Calculated properties

ωB97M-V//PBE0-D3(BJ) gives the gas-phase reaction Sc(MeCp)3 + HF → Sc(MeCp)2F + MeCpH (remark: not checked against measurements) an enthalpy change of the reaction at 298 K of -107.9 kJ/mol, a ΔG_r at 298 K and 1 bar of -126 kJ/mol, a ΔG_r at 500 K and 1 bar of -138 kJ/mol and a ΔG_r at 700 K and 1 bar of -149 kJ/mol.
r2SCAN+rVV10 gives Pt on Hf(0001) in pseudomorphic registry (2 ML) (remark: the slab's magnetism may be an artefact) a work function of 5.89 eV, a minimum interatomic distance between the first monolayer and substrate Hf of 2.61 angstrom, a magnitude of the Hirshfeld spin moment per top-layer atom of 0.00 μ_B and an ε_d − E_F (top layer) of -1.43 eV.
r2SCAN meta-GGA gives oxygen vacancy near the a-Al2O3/a-InGa3Zn2O8 interface (2.6 Å into the amorphous InGa3Zn2O8 from interface 1, total charge +1, reaction: H in the O vacancy → the vacancy + H on a nearby anion) (remark: one path at one site in one model; the products have a lower arrangement; only H's modes are counted; not checked against measurements) a zero-point energy contribution to the forward reaction barrier for hydrogen (¹H) of -0.065 eV, a ΔE_ZPE‡ (forward, D) of -0.046 eV, a ZPVE correction to the reverse reaction barrier with H of -0.189 eV, a change in reverse barrier height due to zero-point energy, D case of -0.134 eV, a ΔZPE of reaction for H of 0.124 eV and a ZPE(final state) − ZPE(initial state), D isotope of 0.088 eV.
HSE06 hybrid DFT predicts that an aluminum-site vacancy in θ-Al2O3 (#12) (charge -2, spin 1/2, on the Al site with 4 O at a mean 1.77 Å, about Cs symmetry, nucleus: Al with 4 O at 1.75 to 1.77 Å, 4.31 Å from the atom with the most spin, mean of 2 alike) (remark: the isotropic part lacks core polarization) has a ²⁷Al Fermi contact coupling A_iso of 0.72 MHz and a b(²⁷Al) = (A_∥ − A_iso)/2 of 0.36 MHz.
HSE06-D3(BJ) on r2SCAN+rVV10 geometries predicts that one CO molecule on free-standing monolayer h-BN with a ten-atom hole (two fused rings) whose 8 rim atoms each carry one H (the relaxed defect's two sides differ, and one is called the upper, in its physisorption well on the upper side) has a theoretical HOMO–LUMO gap at the Γ point in a periodic sheet of 94 atoms of 5.10 eV.
PBE0-D3(BJ)/SMD//B3LYP-D4 with 12 explicit outer waters gives the aqueous half-reaction [VOF3(H2O)2] + H⁺ + e⁻ ⇌ [VF3(OH)(H2O)2] (remark: the method's mean absolute error on like measurements is 0.19 V; a species often fell apart among outer waters) a standard potential E° vs. SHE of 0.79 V.
r2SCAN+rVV10//rev-vdW-DF2 predicts that the dissociation of adsorbed SiH2Cl2 into adsorbed SiH2Cl and Cl on the Si-terminated C54-TiSi2(111) surface precovered with 3.7 N(CH3)2/nm² (1.36 nm² surface supercell) (remark: the same calculation in rev-vdW-DF2 missed its lab check on clean surfaces' barriers; the layer rearranges into a higher form than its reference, and a lower one may exist; it binds differently on the clean surface; the clean surface's value is doubtful) has a transition-state energy relative to that on the clean surface, both referenced to the gas phase of 1.04 eV.
r2SCAN on r2SCAN+rVV10 geometries gives a Hf atom (in C10H25HfN2O; bonded to O and 2 N, and to 2 O of the surface) of the adsorbed product of the step O-Hf(NEtMe)3* + tBuOH → O-Hf(NEtMe)2(OtBu)* + HNEtMe (earlier: Hf(NEtMe)4 binds at O-H and loses NEtMe as HNEtMe) on hydroxylated α-cristobalite SiO2(101) (single silanols, 4.9 OH/nm²) (coverage = 0.61/nm2) (remark: the product may have lower forms) a ground-state QTAIM charge of Hf of 2.48 e, a Bader charge on core-ionised Hf, counting the hole's positive charge of 2.54 e and an extra electrons in the adsorbate's Bader volumes with the core hole relative to the ground state (overestimate of charge transfer) of 0.21.